Calculated properties

When triclinic Cs3NaTa4N8 in P1, No. 1 is calculated with a learned potential, on a structure that the potential relaxed and DFT didn't, the MLIP-relaxed volume (no DFT relaxation) is 19.75 Å³/atom, the formation energy from a machine-learning potential on its own relaxed structure without DFT relaxation is -0.907 eV/atom and the MLIP energy above competing phases (MLIP-relaxed structure, no DFT relaxation) is 47 meV/atom. We ran a learned potential, on a structure that the potential relaxed and DFT didn't on hexagonal CsTi9InSn2Bi4 in P-6m2, No. 187 and found that its MLIP-relaxed volume (no DFT relaxation) is 23.95 Å³/atom, its formation energy from a machine-learning potential on its own relaxed structure without DFT relaxation is -0.283 eV/atom and its MLIP energy above competing phases (MLIP-relaxed structure, no DFT relaxation) is 62 meV/atom. When monoclinic Y2Zr7P10 in C2/m, No. 12 is calculated with a learned potential, on a structure that the potential relaxed and DFT didn't, the MLIP-relaxed volume (no DFT relaxation) is 19.53 Å³/atom, the formation energy from a machine-learning potential on its own relaxed structure without DFT relaxation is -1.441 eV/atom and the MLIP energy above competing phases (MLIP-relaxed structure, no DFT relaxation) is 86 meV/atom. When orthorhombic BaYGaTaN3 in Cmcm, No. 63 is calculated with a learned potential, on a structure that the potential relaxed and DFT didn't, the MLIP-relaxed volume (no DFT relaxation) is 17.21 Å³/atom, the formation energy from a machine-learning potential on its own relaxed structure without DFT relaxation is -1.244 eV/atom and the MLIP energy above competing phases (MLIP-relaxed structure, no DFT relaxation) is 58 meV/atom. When cubic Sr2PtBi in Fm-3m, No. 225 is calculated with a learned potential, on a structure that the potential relaxed and DFT didn't, the MLIP-relaxed volume (no DFT relaxation) is 28.61 Å³/atom, the formation energy from a machine-learning potential on its own relaxed structure without DFT relaxation is -0.701 eV/atom and the MLIP energy above competing phases (MLIP-relaxed structure, no DFT relaxation) is 265 meV/atom. We ran a learned potential, on a structure that the potential relaxed and DFT didn't on Ni3AgBi4 in P63/mmc and found that its MLIP-relaxed volume (no DFT relaxation) is 20.53 Å³/atom, its formation energy from a machine-learning potential on its own relaxed structure without DFT relaxation is 0.026 eV/atom and its MLIP energy above competing phases (MLIP-relaxed structure, no DFT relaxation) is 48 meV/atom. When rhombohedral Zr3PbB5 in R-3m, No. 166 is calculated with a learned potential, on a structure that the potential relaxed and DFT didn't, the MLIP-relaxed volume (no DFT relaxation) is 12.67 Å³/atom, the formation energy from a machine-learning potential on its own relaxed structure without DFT relaxation is -0.895 eV/atom and the MLIP energy above competing phases (MLIP-relaxed structure, no DFT relaxation) is 45 meV/atom. When trigonal AgTa4Se8 in P-3m1, No. 164 is calculated with a learned potential, on a structure that the potential relaxed and DFT didn't, the MLIP-relaxed volume (no DFT relaxation) is 21.95 Å³/atom, the formation energy from a machine-learning potential on its own relaxed structure without DFT relaxation is -0.862 eV/atom and the MLIP energy above competing phases (MLIP-relaxed structure, no DFT relaxation) is 17 meV/atom.